Simulation summary

| Formula | System | Method | Remark | Thermochemical threshold energy at 0 K [eV] |
|---|---|---|---|---|
| the gas-phase dissociative ionization e⁻ + CF3CF2CHF2 → n-C3F7 + H⁺ + 2 e⁻ | parent molecule: 1,1,1,2,2,3,3-heptafluoropropane | B2GP-PLYP-D3(BJ)//ωB97X-D3(BJ) | this method's mean absolute error is over its lab check's limit | 17.83 |
| gas-phase dissociative electron attachment e⁻ + Ir(allyl)(CO)3 → Ir(allyl)(CO)2⁻ + CO | - | r2SCAN-D4//ωB97X-D3(BJ) | not checked against measurements | 0.23 |
| the gas-phase dissociative ionization e⁻ + CuCp(NCMe) → CuCp⁺ + MeCN + 2 e⁻ | NCMe: acetonitrile | B2GP-PLYP-D3(BJ)//ωB97X-D3(BJ) | not checked against measurements | 9.22 |
| gas-phase dissociative electron attachment e⁻ + WMe6 → WMe5 + CH3⁻ | - | B2GP-PLYP-D3(BJ)//ωB97X-D3(BJ) | not checked against measurements | 1.60 |
| gas-phase dissociative ionization e⁻ + Hf(OiPr)3 → Hf(OiPr)2 + OiPr⁺ (rearranged) + 2 e⁻ | - | ωB97M-V//ωB97X-D3(BJ) | not checked against measurements | 10.39 |
| EI fragmentation IrO(OH) + e⁻ → [OH]⁺ + IrO + 2e⁻ (gas phase) | - | r2SCAN-D4//ωB97X-D3(BJ) | not checked against measurements; a ground state's spin is unsure | 17.64 |
| gas-phase electron–SiF$_{2}$(OSiH$_{3}$) collision process yielding the SiF(OSiH$_{3}$)⁺ fragment ion, a neutral F atom and 2 free electrons | - | CCSD(T)//ωB97X-D3(BJ) | not checked against measurements | 14.08 |
| the gas-phase ion-pair formation e⁻ + BeS → Be⁺ + S⁻ + e⁻ | - | PBE0-D3(BJ)//ωB97X-D3(BJ) | not checked against measurements | 10.29 |
| gas-phase dissociative electron attachment e⁻ + Hf(NMe2)3(OH) → Hf(NMe2)3 + OH⁻ | - | B2GP-PLYP-D3(BJ)//ωB97X-D3(BJ) | not checked against measurements | 4.08 |
| gas-phase dissociative electron attachment e⁻ + SiMeCl → SiCl⁻ + CH3 | - | B2GP-PLYP-D3(BJ)//ωB97X-D3(BJ) | not checked against measurements | 1.88 |
| gas-phase DEA reaction POI + e⁻ → PI⁻ + O | - | ωB97M-V//ωB97X-D3(BJ) | not checked against measurements | 4.88 |
| gas-phase dissociative electron attachment e⁻ + ZnMe2(SMe2) → ZnMe(SMe2)⁻ (as loosely held pieces) + CH3 | - | r2SCAN-D4//ωB97X-D3(BJ) | not checked against measurements | 2.22 |
| gas-phase dissociative ionization e⁻ + TaO(OMe)2 → Ta(OMe)2⁺ + O + 2 e⁻ | - | CCSD(T)//ωB97X-D3(BJ) | not checked against measurements; a ground state's spin is unsure | 14.36 |
| gas-phase dissociative ionization e⁻ + SiF2(NMe2) → SiF(NMe2) + F⁺ + 2 e⁻ | - | ωB97M-V//ωB97X-D3(BJ) | not checked against measurements | 21.74 |
| gas-phase electron-impact dissociative ionization e + ZrF$_{2}$(OH)$_{2}$ → ZrF$_{2}$(OH)⁺ + OH + 2e | - | PBE0-D3(BJ)//ωB97X-D3(BJ) | not checked against measurements | 12.66 |
| gas-phase electron–InBr$_{3}$(C$_{2}$H$_{4}$) collision process yielding the InBr$_{2}$(C$_{2}$H$_{4}$)⁺ fragment ion, a neutral Br atom and 2 free electrons | - | CCSD(T)//ωB97X-D3(BJ) | not checked against measurements | 10.38 |
| gas-phase dissociative electron attachment e⁻ + Mo(CO)3(CNMe) → Mo(CO)2(CNMe)⁻ + CO | CNMe: methyl isocyanide | r2SCAN-D4//ωB97X-D3(BJ) | not checked against measurements | 0.91 |
| gas-phase dissociative ionization e⁻ + WF5(NHtBu) → WF4(NHtBu) + F⁺ + 2 e⁻ | - | r2SCAN-D4//ωB97X-D3(BJ) | not checked against measurements | 22.24 |
| the gas-phase dissociative electron attachment e⁻ + MoO2(OEt) → MoO(OEt)⁻ + O | - | CCSD(T)//ωB97X-D3(BJ) | not checked against measurements; some of this molecule's thresholds have a large triples correction | 5.42 |
| the gas-phase dissociative ionization e⁻ + InMe2(CF3) → InMe(CF3)⁺ + CH3 + 2 e⁻ | - | B2GP-PLYP-D3(BJ)//ωB97X-D3(BJ) | not checked against measurements | 9.41 |
| gas-phase DEA reaction TaClBr + e⁻ → TaCl⁻ + Br | - | CCSD(T)//ωB97X-D3(BJ) | not checked against measurements; includes a large, rough spin-orbit shift; a ground state's spin is unsure | 3.18 |
| gas-phase ion-pair formation e⁻ + AlCl(NEt2) → Al(NEt2)⁺ + Cl⁻ + e⁻ | - | PBE0-D3(BJ)//ωB97X-D3(BJ) | not checked against measurements | 7.38 |
| electron-induced loss of a singly charged bromine cation from gas-phase IrBr(CO) leaving neutral Ir(CO) and 2 free electrons | - | ωB97M-V//ωB97X-D3(BJ) | not checked against measurements | 14.60 |
| electron-induced loss of a singly charged hydrogen cation from gas-phase GaHF leaving neutral GaF and 2 free electrons | - | B2GP-PLYP-D3(BJ)//ωB97X-D3(BJ) | not checked against measurements | 14.37 |
| the gas-phase dissociative ionization e⁻ + MoF5(NHtBu) → MoF4(NHtBu) + F⁺ + 2 e⁻ | - | ωB97M-V//ωB97X-D3(BJ) | not checked against measurements | 20.50 |
| gas-phase dissociative electron attachment e⁻ + MgCl(SMe) → MgCl⁻ + SMe | - | ωB97M-V//ωB97X-D3(BJ) | not checked against measurements | 1.60 |
| reaction InF$_{3}$(py)(g) + e⁻ → InF$_{2}$(py)(g) + F⁻(g) | py: pyridine | PBE0-D3(BJ)//ωB97X-D3(BJ) | not checked against measurements | 1.44 |
| electron-induced dipolar dissociation of gaseous MoClBr$_{3}$ into Cl⁻ and MoBr$_{3}$⁺ | - | PBE0-D3(BJ)//ωB97X-D3(BJ) | not checked against measurements | 8.59 |
| EI fragmentation Mo(C$_{2}$H$_{4}$)(CO)$_{2}$ + e⁻ → [CO]⁺ + Mo(C$_{2}$H$_{4}$)(CO) + 2e⁻ (gas phase) | - | B2GP-PLYP-D3(BJ)//ωB97X-D3(BJ) | not checked against measurements; a ground state's spin is unsure | 16.60 |
| electron-induced loss of a singly charged fluorine cation from gas-phase IrF$_{3}$ leaving neutral IrF$_{2}$ and 2 free electrons | - | B2GP-PLYP-D3(BJ)//ωB97X-D3(BJ) | not checked against measurements | 20.41 |
| gas-phase dissociative ionization e⁻ + SiMe3(NMe2) → SiMe2(NMe2)⁺ + CH3 + 2 e⁻ | - | B2GP-PLYP-D3(BJ)//ωB97X-D3(BJ) | not checked against measurements | 9.13 |
| electron-impact cracking of AlCl2(SH) gas to AlCl(SH)⁺ + Cl + 2e⁻ | - | ωB97M-V//ωB97X-D3(BJ) | not checked against measurements | 12.41 |